DFT results

Q: What does DD-r2SCANH give for rock-salt beryllium monoxide?
A: The computed bandgap energy is 12.2 eV.
Experiment gives BeO (P63mc) a band gap of 10.6 eV.

Task: estimate the r2SCAN result for PtO(OH)2 (P212121).
Answer: computed bandgap energy 0.7 eV

Q: What does HSE06 give for neodymium magnesium titanate (Nd2MgTiO6) (P21/c) (remark: 4f levels left out)?
A: The computed bandgap energy is 5.0 eV.

Q: What does r2SCAN give for ScTiNi2Be18Si4 (I4/mcm)?
A: The computed bandgap energy is 0.0 eV.

Q: What does rev-vdW-DF2 give for NiScGa2S5 (P3m1)?
A: The computed bandgap energy is 0.0 eV.

Task: estimate the r2SCAN result for Sc3ZrN (P4/nmm).
Answer: computed bandgap energy 0.0 eV

Q: What does GW (G₀W₀@r2SCAN) give for K5Ag6TbCu2F32 (P2) (start: r²SCAN) (remark: 4f levels left out)?
A: The computed bandgap energy is 5.7 eV.

Task: estimate the r2SCANh result for Mg3As2 (Ia-3).
Answer: computed bandgap energy 2.3 eV
When it is measured, the band gap is 2.6 eV (cubic).